First-principles data

formula & space group & method & density of states within about 0.4 eV of the Fermi level [states/eV per atom] \\
\hline
Ge$_3$Ir$_4$La$_2$Zn & No. 115 & r2SCAN & 0.512 \\